{"compound": "triclinic C13H13AgN4O3S", "space_group": "P-1", "method": "r2SCAN+rVV10", "distance to the next valence band [eV]": 0.14}
{"compound": "rhombohedral Ag1 S2 Sc1", "space_group": "R3m", "method": "DFT (r2SCAN)", "electron mass (in the ab plane) [m_e]": 0.65, "electron mass (along c) [m_e]": 1.1}
{"compound": "Hf2PtAl2", "space_group": "P4/mbm", "method": "DFT (r2SCAN)", "mean Bader basin volume (Hf) [Å³]": 16.0, "mean Bader basin volume (Pt) [Å³]": 32.3, "mean Bader basin volume (Al) [Å³]": 11.6}
{"compound": "orthorhombic Mg5 Sr2 Zn3", "space_group": "Cmc21", "method": "DFT (r2SCAN)", "states at the Fermi level [per eV per atom]": 0.59}
{"compound": "trigonal Ni3 Sb1 Zn2", "space_group": "P-3m1", "method": "DFT (r2SCAN)", "field gradient Vzz (Zn) [×10²¹ V/m²]": 0.80, "field gradient's asymmetry (Zn)": 0.00, "quadrupole coupling size (Zn) [MHz]": 2.37, "highest NQR line (Zn) [MHz]": 0.712, "field gradient Vzz (Sb) [×10²¹ V/m²]": 2.93, "field gradient's asymmetry (Sb)": 0.00}
{"compound": "monoclinic Fe5 O12 Si3", "space_group": "Cc", "method": "r2SCAN+U shifted to the HSE06 gap", "calculated onset above band gap [eV]": 0.21, "onset of direct absorption at 10 per μm [eV]": 4.17, "direct absorption at 589 nm [per μm]": 0.00, "efficiency of an ideal solar cell 0.5 μm thick by direct absorption [%]": 6.8}
{"compound": "tetragonal Hf1 Rh4 Ti1 Zn2", "space_group": "P4/mmm", "method": "DFT (r2SCAN)", "absorption of a small sphere in water (400 to 700 nm) [μm²/μm³]": 12, "absorption of a small sphere in water (700 to 1350 nm) [μm²/μm³]": 4.5}
{"compound": "tetragonal Hf5 Rh4 Zn1", "space_group": "P4/mmm", "method": "DFT (r2SCAN)", "states at the Fermi level per eV per atom of its element (Hf 5d)": 0.70, "states at the Fermi level per eV per atom of its element (Rh 4d)": 0.54, "states at the Fermi level per eV per atom of its element (Zn 3d)": 0.011}
{"compound": "tetragonal Au5 Zr3", "space_group": "P4/mmm", "method": "DFT (r2SCAN)", "states at the Fermi level [per eV per atom]": 0.47}
{"compound": "orthorhombic Ce2 Hf1 Se5", "space_group": "Pnma", "method": "DFT (r2SCAN)", "formation energy [eV per atom]": -1.98}
{"compound": "monoclinic Ag1 Cu2 F4", "space_group": "C2/c", "method": "DFT (r2SCAN)", "formation energy [eV per atom]": -1.44}
{"compound": "Ti6O", "space_group": "P-31c", "method": "DFT (r2SCAN)", "states at the Fermi level [per eV per atom]": 0.53}
{"compound": "orthorhombic Cl4 K2 Sn1", "space_group": "Cmmm", "method": "r2SCAN+rVV10", "mean Bader basin volume (K) [Å³]": 21.5, "mean Bader basin volume (Sn) [Å³]": 22.7, "mean Bader basin volume (Cl) [Å³]": 35.8}
{"compound": "monoclinic Ba2 Cd1 I2 O2", "space_group": "C2/m", "method": "r2SCAN+rVV10", "quadrupole coupling size (I) [MHz]": 107, "highest NQR line (I) [MHz]": 28.6}
{"compound": "cubic In1 O1 Sr3", "space_group": "Pm-3m", "method": "r2SCAN+rVV10", "nearest neighbours (Sr–O) [Å]": 2.59, "nearest neighbours (Sr–In) [Å]": 3.66}
{"compound": "hexagonal N3 S1 Ti4", "space_group": "P63/mmc", "method": "DFT (r2SCAN)", "electrons per atom (filled shells, Ti 3d)": 2.6, "band centre from the Fermi level (filled shells, Ti 3d) [eV]": -3.68, "electrons per atom (filled shells, N 2p)": 4.2, "band centre from the Fermi level (filled shells, N 2p) [eV]": -5.61, "electrons per atom (filled shells, S 3p)": 4.6, "band centre from the Fermi level (filled shells, S 3p) [eV]": -5.70}
{"compound": "Y5Pd2Te2", "space_group": "Cmce", "method": "r2SCAN+rVV10", "wavelength (dip in reflectance) [nm]": 520, "reflectance (dip in reflectance) [%]": 26}
{"compound": "Cm2WN4", "space_group": "Fddd", "method": "DFT (r2SCAN)", "sizes of spin moments (with spin-orbit coupling, Cm) [μB]": 6.20}
{"compound": "tetragonal Ag4 Al1 Sn1", "space_group": "P4/mmm", "method": "DFT (r2SCAN)", "field gradient Vzz (Al) [×10²¹ V/m²]": 0.09, "field gradient's asymmetry (Al)": 0.00, "quadrupole coupling size (Al) [MHz]": 0.325, "highest NQR line (Al) [MHz]": 0.097, "field gradient Vzz (Sn) [×10²¹ V/m²]": -3.14, "field gradient's asymmetry (Sn)": 0.00}
{"compound": "monoclinic Br6 Rb1 Tl3", "space_group": "P21/c", "method": "r2SCAN+rVV10", "band centre from the valence band top (filled shells, Br 4p) [eV]": -1.39}
{"compound": "orthorhombic Ce1 Ni1 Sn1", "space_group": "Pnma", "method": "DFT (r2SCAN)", "bulk modulus [GPa]": 72}
{"compound": "monoclinic F4 Pd1 Tl1", "space_group": "C2/c", "method": "DFT (r2SCAN)", "largest spin moment within a sphere [μB]": 0.54, "best other order less best altermagnet [meV per magnetic atom]": -0.9}
{"compound": "rhombohedral Al1 S1", "space_group": "R-3m", "method": "r2SCAN+rVV10", "distance to the next valence band [eV]": 1.78}
{"compound": "orthorhombic Nb2 Pt3 Rh3", "space_group": "Pmmm", "method": "DFT (r2SCAN)", "unscreened plasma energy of free electrons [eV]": 3.77, "least unscreened plasma energy over polarisations [eV]": 3.55, "sunlight absorbed by an opaque piece [%]": 38, "daylight through a 10 nm film [%]": 9, "width of hyperbolic range [eV]": 0.00, "mean interband ε2 from 800 to 2500 nm": 41}
{"compound": "cubic perovskite BaNpO3", "method": "r2SCAN+U", "mean Bader basin volume (Ba) [Å³]": 25.6, "mean Bader basin volume (Np) [Å³]": 15.8, "mean Bader basin volume (O) [Å³]": 15.4}
{"compound": "Zr3Ni2Ga4", "space_group": "C2/m", "method": "DFT (r2SCAN)", "nearest neighbours (Ni–Ga) [Å]": 2.34, "nearest neighbours (Zr–Ni) [Å]": 2.71, "nearest neighbours (Zr–Ga) [Å]": 2.84}
{"compound": "orthorhombic Cu8 Ge2 Zn1", "space_group": "Immm", "method": "DFT (r2SCAN)", "electrons per atom (filled shells, Cu 3d)": 9.8, "band centre from the Fermi level (filled shells, Cu 3d) [eV]": -3.35, "electrons per atom (filled shells, Zn 3d)": 10, "band centre from the Fermi level (filled shells, Zn 3d) [eV]": -7.65, "electrons per atom (filled shells, Ge 4s)": 1.6, "band centre from the Fermi level (filled shells, Ge 4s) [eV]": -9.35}
{"compound": "AmTiSiO5", "space_group": "Cc", "method": "r2SCAN+U shifted to the HSE06 gap", "calculated onset above band gap [eV]": 0.03, "onset of direct absorption at 10 per μm [eV]": 1.10, "direct absorption at 589 nm [per μm]": 2.1, "efficiency of an ideal solar cell 0.5 μm thick by direct absorption [%]": 24.0}
{"compound": "tetragonal Pt6 Rh2 Ta1", "space_group": "P42/mnm", "method": "DFT (r2SCAN)", "permittivity at 633 nm (ε1)": -8.8, "permittivity at 633 nm (ε2)": 28}
{"compound": "Fe2IrAl", "space_group": "F-43m", "method": "DFT (r2SCAN)", "colour CIELAB (L*)": 81, "colour CIELAB (a*)": -1, "colour CIELAB (b*)": 11, "colour CIELAB (C*)": 11}
{"compound": "orthorhombic Pd2 Sn1 Y2", "space_group": "Immm", "method": "DFT (r2SCAN)", "states at the Fermi level [per eV per atom]": 0.35}
{"compound": "Hf4CuN2", "space_group": "Cmcm", "method": "DFT (r2SCAN)", "states at the Fermi level per eV per atom of its element (Hf 5d)": 0.49, "states at the Fermi level per eV per atom of its element (Cu 3d)": 0.14, "states at the Fermi level per eV per atom of its element (N 2p)": 0.076}